Relaxed structures from a DFT study of interstitial O near the interface of Al2O3 on GaN(0001)

They can include metastable forms and reference structures, such as a clean host or a free molecule. Learned potentials proposed many of the starting structures, and made any amorphous part.

A periodic cell (Al104Ga150H8N150O159), relaxed in HSE06:
571
Lattice="11.037 11.47 0 -11.92 11.47 0 -0.3313 -0.3754 23.6772" pbc="T T T"
N -3.598 5.503 0.048
N 0.785 10.072 0.043
N -4.063 16.978 0.048
N 0.357 21.563 0.04
N 2.535 4.009 0.07
N -0.502 4.79 0.146
N -3.178 13.932 0.114
N 8.327 13.934 0.107
N 2.078 15.469 0.072
N -0.979 16.267 0.139
N 0.348 1.69 0.2
N 4.747 6.272 0.183
N -4.52 8.548 0.155
N 6.964 8.562 0.158
N -7.571 9.364 0.187
N 3.899 9.37 0.188
N -5.38 11.642 0.24
N 6.09 11.643 0.248
N -0.113 13.158 0.198
N 4.304 17.716 0.17
N 1.686 7.064 0.269
N -1.433 7.831 0.306
N -2.328 10.889 0.284
N 9.158 10.901 0.279
N 5.1 14.665 0.257
N 1.243 18.53 0.255
N -1.877 19.311 0.294
Ga -8.929 10.63 0.742
Ga 2.527 10.627 0.729
Ga -6.755 12.957 0.674
Ga -9.749 13.671 0.701
Ga 1.707 13.663 0.703
Ga -4.562 15.214 0.674
Ga 6.978 15.225 0.694
Ga -0.973 3.014 0.79
Ga 1.248 5.245 0.815
Ga -1.886 6.008 0.817
Ga -4.923 6.745 0.774
Ga 3.48 7.581 0.827
Ga -5.809 9.828 0.829
Ga 5.664 9.819 0.83
Ga -0.518 11.333 0.796
Ga 7.859 12.204 0.846
Ga 4.665 12.844 0.776
Ga -1.449 14.483 0.775
Ga -7.603 15.941 0.752
Ga 3.792 15.989 0.842
Ga 0.773 16.711 0.799
Ga -2.353 17.486 0.812
Ga -5.365 18.226 0.777
Ga 3.041 19.047 0.815
Ga -0.098 19.83 0.832
Ga -0.948 22.81 0.8
Ga 0.342 8.352 0.851
Ga -2.798 9.086 0.887
Ga 8.685 9.094 0.884
Ga -3.619 12.205 0.852
N 2.115 2.206 2.673
N -0.977 2.975 2.732
N 4.308 4.493 2.716
N -4.954 6.784 2.736
N 6.529 6.79 2.736
N -8.937 10.625 2.708
N 2.532 10.624 2.705
N -0.529 11.374 2.741
N -6.734 12.915 2.666
N 4.727 12.887 2.73
N 1.666 13.673 2.682
N -1.421 14.446 2.727
N -4.523 15.202 2.678
N 6.942 15.194 2.676
N 0.782 16.734 2.745
N -0.966 22.848 2.741
N 1.232 5.264 2.754
N -1.869 6.013 2.764
N 3.435 7.567 2.763
N 0.35 8.328 2.782
N -2.759 9.091 2.81
N 8.722 9.097 2.807
N -5.831 9.855 2.765
N 5.645 9.853 2.767
N -3.632 12.165 2.78
N 7.841 12.165 2.775
N 3.844 15.972 2.776
N -2.312 17.492 2.76
N 2.995 19.034 2.755
N -0.088 19.802 2.768
Ga -8.486 12.408 3.342
Ga -6.278 14.688 3.333
Ga 0.359 1.698 3.362
Ga 2.553 3.977 3.367
Ga -0.533 4.753 3.395
Ga -3.643 5.501 3.368
Ga 4.762 6.276 3.36
Ga 1.674 7.046 3.403
Ga -1.425 7.804 3.398
Ga -4.525 8.569 3.409
Ga 6.956 8.568 3.407
Ga -7.611 9.359 3.373
Ga 3.863 9.362 3.375
Ga 0.789 10.112 3.406
Ga -2.303 10.885 3.401
Ga 9.18 10.888 3.397
Ga 6.071 11.642 3.392
Ga -5.412 11.657 3.369
Ga 2.964 12.397 3.376
Ga -0.096 13.167 3.364
Ga -3.196 13.957 3.375
Ga 8.283 13.953 3.377
Ga 5.184 14.681 3.352
Ga 2.083 15.443 3.392
Ga -0.984 16.223 3.391
Ga -4.082 16.971 3.364
Ga 4.317 17.757 3.385
Ga 1.229 18.514 3.395
Ga -1.862 19.278 3.391
Ga 0.356 21.583 3.4
N 0.348 1.692 5.317
N 2.541 3.983 5.323
N -0.536 4.749 5.344
N -3.635 5.513 5.316
N 4.758 6.29 5.313
N 1.662 7.042 5.348
N -1.421 7.806 5.346
N 6.966 8.586 5.348
N -7.614 9.354 5.325
N 3.862 9.359 5.326
N 0.779 10.105 5.349
N -2.297 10.88 5.35
N 9.184 10.882 5.342
N -5.403 11.65 5.318
N 6.078 11.649 5.333
N -8.496 12.405 5.302
N 2.97 12.403 5.325
N -0.099 13.16 5.323
N -3.182 13.938 5.332
N 8.295 13.941 5.327
N -6.277 14.693 5.294
N 5.197 14.692 5.306
N 2.088 15.449 5.342
N -0.981 16.218 5.345
N -4.073 16.985 5.316
N 4.315 17.762 5.331
N 1.221 18.509 5.344
N -1.859 19.277 5.341
N 0.342 21.574 5.343
N -4.515 8.585 5.351
Ga 4.317 4.499 5.926
Ga -6.733 12.917 5.947
Ga 3.866 15.968 5.937
Ga -0.087 -0.086 5.988
Ga 2.105 2.199 5.973
Ga -0.971 2.962 5.976
Ga 1.225 5.259 5.989
Ga -1.871 6.022 5.968
Ga -4.95 6.795 5.962
Ga 6.53 6.794 5.95
Ga 3.431 7.567 5.953
Ga 0.341 8.32 5.991
Ga -2.737 9.091 5.979
Ga 8.745 9.092 5.973
Ga -5.846 9.869 5.962
Ga 5.632 9.864 5.962
Ga -8.935 10.628 5.972
Ga 2.537 10.624 5.986
Ga -0.534 11.384 6
Ga -3.635 12.149 5.968
Ga 7.85 12.151 5.965
Ga 4.738 12.913 5.957
Ga 1.651 13.667 5.995
Ga -1.415 14.431 5.985
Ga -4.515 15.206 5.955
Ga 6.96 15.206 5.959
Ga 0.776 16.731 6
Ga -2.312 17.493 5.968
Ga 2.986 19.038 5.962
Ga -0.098 19.79 5.987
N 2.095 2.199 7.931
N -0.963 2.953 7.933
N -4.071 3.738 7.905
N 4.315 4.511 7.869
N -1.875 6.019 7.915
N -4.942 6.812 7.903
N 6.54 6.813 7.893
N -8.055 7.569 7.909
N 3.425 7.574 7.901
N 0.344 8.312 7.943
N -2.719 9.091 7.927
N -5.85 9.883 7.909
N 5.629 9.878 7.904
N -8.948 10.625 7.919
N 2.527 10.627 7.93
N -11.995 11.372 7.94
N -3.633 12.137 7.921
N 7.855 12.142 7.911
N -6.746 12.92 7.893
N 4.727 12.919 7.901
N -1.403 14.418 7.946
N -4.509 15.208 7.905
N 3.864 15.978 7.879
N -2.315 17.49 7.918
N -0.096 19.781 7.939
N -3.156 20.561 7.921
N 1.215 5.259 7.957
N -0.52 11.374 7.956
N 1.647 13.667 7.95
N 0.771 16.728 7.969
Ga -2.743 2.454 8.539
Ga 2.571 3.979 8.533
Ga -6.714 6.294 8.498
Ga 4.768 6.301 8.485
Ga -4.505 8.617 8.519
Ga 6.978 8.616 8.511
Ga -7.617 9.361 8.539
Ga 3.861 9.366 8.539
Ga 6.073 11.671 8.541
Ga -3.185 13.92 8.542
Ga -6.288 14.702 8.505
Ga 5.187 14.703 8.51
Ga 0.343 1.669 8.615
Ga -0.576 4.747 8.574
Ga -3.638 5.526 8.56
Ga 1.676 7.055 8.572
Ga -1.417 7.787 8.582
Ga -10.691 10.082 8.608
Ga 0.786 10.082 8.622
Ga -2.288 10.878 8.585
Ga 9.194 10.88 8.573
Ga -5.415 11.673 8.563
Ga -8.497 12.398 8.573
Ga 2.974 12.399 8.593
Ga -0.097 13.136 8.646
Ga 2.123 15.444 8.556
Ga -1.021 16.216 8.584
Ga -4.08 16.998 8.557
Ga 1.231 18.524 8.579
Ga -1.857 19.258 8.582
N -6.699 6.309 10.423
N 4.784 6.324 10.407
N -4.496 8.669 10.449
N 6.992 8.67 10.44
N -6.293 14.722 10.434
N 5.183 14.724 10.435
N -2.738 2.461 10.471
N 2.604 3.978 10.491
N -0.603 4.745 10.545
N -3.666 5.532 10.518
N -1.412 7.752 10.53
N -7.629 9.371 10.476
N 3.852 9.385 10.476
N -2.265 10.885 10.532
N 9.22 10.889 10.517
N -5.447 11.726 10.516
N 6.059 11.719 10.478
N -8.523 12.391 10.526
N 2.952 12.397 10.547
N -3.182 13.924 10.477
N 2.151 15.442 10.517
N -4.11 17.004 10.52
N -1.852 19.224 10.536
N 0.337 1.637 10.604
N 1.701 7.027 10.554
N -10.68 10.018 10.571
N 0.801 10.016 10.584
N -0.098 13.103 10.645
N -1.051 16.213 10.556
N 1.252 18.497 10.56
Ga 1.223 5.213 10.993
Ga 5.635 9.932 11.046
Ga -4.53 15.189 11.044
Ga 0.775 16.685 11.008
Ga -1.005 2.932 11.14
Ga -4.092 3.718 11.052
Ga 4.377 4.562 11.063
Ga -4.966 6.87 11.067
Ga 6.512 6.878 11.068
Ga -7.991 7.583 11.081
Ga 3.493 7.596 11.071
Ga -2.708 9.105 11.092
Ga 8.775 9.116 11.085
Ga -5.855 9.923 11.066
Ga 4.718 12.976 11.146
Ga 3.927 16.018 11.086
Ga 2.115 2.21 11.161
Ga 0.336 8.231 11.246
Ga -8.942 10.608 11.197
Ga 2.535 10.614 11.221
Ga -3.645 12.143 11.173
Ga 7.842 12.147 11.162
Ga -6.795 13 11.178
Ga 1.679 13.682 11.231
Ga -1.45 14.398 11.15
Ga -0.105 19.708 11.25
Ga -1.943 6.021 11.266
Ga -11.988 11.276 11.286
Ga -0.512 11.262 11.314
Ga -2.39 17.493 11.269
H -3.612 12.105 12.713
H 7.888 12.114 12.702
O 1.098 5.006 12.821
O -4.893 7.379 12.831
O 6.595 7.418 12.826
O 0.639 16.507 12.837
O -7.594 7.498 12.879
O 3.91 7.545 12.866
O -2.404 8.948 12.915
O -6.165 9.992 12.879
O 5.351 10.05 12.857
O 4.417 13.3 12.934
O -4.61 14.833 12.865
O 6.864 14.829 12.866
O -7.125 16.274 12.905
O -2.83 20.457 12.915
O 1.841 2.419 12.993
O -7.207 13.472 12.954
O 4.275 16.192 12.954
O -1.073 2.995 13.078
O -2.433 6.133 13.122
O 0.225 7.825 13.138
O -0.245 10.69 13.107
O -8.923 10.834 13.075
O 2.552 10.841 13.105
O 1.394 13.945 13.077
O -1.536 14.482 13.083
O -2.888 17.623 13.13
O -0.685 22.205 13.087
O -0.211 19.337 13.159
Al -3.337 7.664 13.665
Al -6.304 14.803 13.746
Al -3.764 19.168 13.653
Al 0.548 3.551 13.766
Al -6.185 8.38 13.8
Al 5.312 8.44 13.785
Al 5.135 14.711 13.755
Al 0.047 15.076 13.8
Al -2.76 2.902 13.877
Al 4.074 6.11 13.883
Al 0.86 6.365 13.913
Al 4.182 10.971 13.918
Al -3.206 14.376 13.896
Al 3.582 17.541 13.914
Al 0.388 17.857 13.936
Al -7.333 10.883 13.956
Al -0.911 9.179 14.072
Al -1.339 20.702 14.064
Al 1.129 11.078 14.346
Al -10.341 11.159 14.292
Al -8.981 13.844 14.411
Al 2.324 13.836 14.603
O 2.466 6.185 14.705
O -3.25 12.8 14.749
O -0.254 5.256 14.84
O -4.524 8.628 14.839
O 6.989 8.648 14.838
O 8.218 12.808 14.758
O -0.741 16.715 14.823
O 1.98 17.67 14.753
Al -2.107 5.743 14.894
O 4.29 9.47 14.936
Al -2.589 17.226 14.91
O -6.393 6.863 15.043
O -7.239 9.412 14.974
O -6.363 11.941 14.983
O 3.668 14.942 15.046
O -7.759 15.061 14.986
O -2.505 4.042 15.149
O 5.087 6.903 15.057
O -1.855 7.625 15.09
O 5.076 11.974 15.052
O -2.267 19.116 15.092
O 0.451 0.796 15.194
O 0.682 9.537 15.224
O -2.054 10.23 15.199
O 9.466 10.288 15.223
O -8.828 12.2 15.173
O -0.022 12.21 15.212
O -5.235 14.445 15.207
O 6.23 14.447 15.207
O -2.944 15.506 15.179
O 0.281 21.118 15.218
O 1.444 3.127 15.289
O 2.578 12.186 15.258
Al -1.78 11.944 15.379
Al 9.734 12.02 15.371
O 0.849 14.604 15.397
Al -4.881 12.641 15.58
Al 6.581 12.657 15.598
O -4.398 17.425 15.648
O -3.927 5.971 15.655
Al -3.536 9.644 15.926
Al 7.982 9.667 15.925
Al -4.99 7.328 16.11
Al 6.521 7.349 16.108
Al -4.01 4.243 16.242
Al -4.46 15.7 16.284
Al 2.508 6.524 16.436
O 7.245 11.101 16.547
Al -7.401 12.316 16.481
Al 4.047 12.321 16.55
Al 1.971 17.949 16.506
Al 0.685 2.058 16.613
Al -0.082 5.193 16.634
Al 4.127 9.179 16.617
O -4.215 11.102 16.552
Al -0.634 16.504 16.628
Al -7.427 9.158 16.661
Al 0.133 13.408 16.668
Al -7.592 15.427 16.711
O -1.114 1.587 16.789
O 0.785 6.717 16.76
O -8.917 8.216 16.837
O 2.686 8.217 16.789
Al 0.943 8.853 16.847
Al 3.876 15.363 16.774
O -1.619 12.855 16.866
O -2.207 17.316 16.946
O 0.312 17.892 16.928
Al 0.548 20.62 16.879
O -1.701 5.849 16.954
Al -1.916 7.621 17.006
Al -2.286 19.099 17.007
O -3.551 8.284 17.075
O 7.992 8.304 17.065
O -5.765 12.909 17.186
O 5.717 12.941 17.22
O -6.166 8.064 17.34
O 5.37 8.074 17.346
O -8.099 13.832 17.278
O -6.014 15.989 17.349
O 5.479 16.01 17.293
O 3.198 5.213 17.382
O -0.77 8.887 17.421
O -7.502 10.762 17.447
O 3.321 13.798 17.391
O 2.833 16.704 17.385
O -1.126 20.38 17.418
O 0.182 3.687 17.476
O 4.045 10.733 17.452
O -0.584 14.983 17.503
O -2.966 3.845 17.739
O -3.434 15.303 17.77
Al -1.98 2.45 18.014
Al -2.336 13.96 18.02
Al 6.684 11.824 18.067
Al -4.76 11.852 18.072
O -10.409 12.914 18.136
O 1.018 12.851 18.174
O 1.501 9.728 18.418
O -9.913 9.887 18.464
Al -2.39 5.371 18.673
O 8.069 12.615 18.719
Al -2.881 16.853 18.677
O -3.425 12.678 18.76
O -1.807 7.208 19.006
Al 5.078 7.681 19.05
Al 2.561 13.695 19.047
Al -8.608 13.801 18.969
O -2.22 18.741 18.982
Al -6.417 7.719 19.058
Al -1.219 9.312 19.097
Al 5.47 16.223 19.072
Al -1.64 20.78 19.097
O -5.576 10.818 19.245
Al 1.086 11.336 19.169
Al -10.382 11.476 19.198
O 1.59 15.259 19.186
Al -6.031 16.11 19.173
Al 0.334 3.492 19.341
Al 4.105 10.603 19.343
Al -7.39 10.672 19.349
O 5.92 10.794 19.269
O -0.652 11.018 19.269
Al 2.476 16.805 19.338
O -1.063 22.511 19.264
O 2.168 3.687 19.387
O -0.756 4.975 19.432
Al 2.925 5.337 19.369
O 4.644 6.013 19.386
O -6.827 6.053 19.387
O 1.638 6.631 19.416
O -7.74 8.843 19.42
O 3.738 8.787 19.436
O -2.807 10.123 19.386
O 8.703 10.128 19.39
Al -0.182 14.999 19.414
O -1.248 16.48 19.412
O -0.93 2.241 19.45
O 2.913 11.907 19.488
O -1.376 13.694 19.533
O 1.237 18.15 19.462
O -8.524 12.086 19.599
O 4.417 14.844 19.603
Al 1.496 19.942 19.646
O -3.923 5.236 19.659
Al 1.926 8.425 19.65
Al -2.055 11.992 19.676
Al 9.441 11.981 19.664
O -7.095 14.744 19.67
O -4.401 16.699 19.697
Al -0.225 6.674 19.827
Al -0.641 18.162 19.799
Al -4.38 9.716 19.888
Al 7.128 9.691 19.877
O -5.003 8.126 19.952
O 6.486 8.111 19.951
O 0.081 8.489 20.095
O -0.326 20.003 20.074
O 2.299 13.599 21.041
O 1.11 11.049 21.095
O -10.344 11.206 21.131
O 6.522 13.648 21.203
Al 5.102 14.556 21.182
O 0.549 3.631 21.302
O 3.047 5.164 21.302
O -7.504 10.627 21.325
O 3.951 10.619 21.328
O 0.062 15.221 21.298
O 2.635 16.556 21.255
O -2.6 12.105 21.416
O 8.967 12.117 21.415
O -5.181 13.576 21.356
O -5.577 4.859 21.528
O 2.03 8.568 21.479
O -9.443 8.668 21.469
O -6.122 16.256 21.544
O -1.157 17.821 21.545
O -2.447 3.919 21.593
Al -3.81 5.178 21.623
O -0.688 6.332 21.573
O 7.257 9.77 21.645
Al 2.628 11.91 21.594
O -8.499 13.761 21.556
Al -6.673 14.423 21.556
O -2.971 15.354 21.593
Al -4.33 16.616 21.649
O -3.447 6.951 21.723
O -4.255 9.77 21.656
Al -8.753 11.932 21.676
O -3.908 18.404 21.733
Al 2.251 3.653 21.844
O -6.664 7.626 21.755
O 4.831 7.647 21.759
O -1.462 9.258 21.767
Al 0.461 9.523 21.767
Al 1.769 15.085 21.835
O -1.879 20.742 21.756
Al 0.037 21.075 21.763
Al -0.815 4.549 21.945
Al -4.862 8.073 21.891
Al 6.625 8.083 21.896
Al -3.567 13.617 21.9
Al 8.057 13.65 21.902
Al -1.34 16.039 21.941
Al 4.476 5.907 22.001
Al -7.816 9.004 22.006
Al 3.644 9.001 22.002
Al 4.04 17.331 21.977
Al -2.719 10.482 22.138
Al 8.785 10.49 22.134
Al -2.302 19.015 22.146
Al -1.847 7.537 22.16
O 4.183 14.174 22.603
H -0.006 1.294 22.859
H 1.358 6.723 22.928
H -5.673 11.234 22.898
H 5.752 11.245 22.905
H -0.464 12.764 22.856
H 0.905 18.181 22.914
N 2.631 11.991 23.628
N -8.823 11.984 23.653
N -6.655 14.34 23.66
